At the HSE06 level, BaY2MgO5 (Immm) shows a calculated least direct gap of 4.48 eV.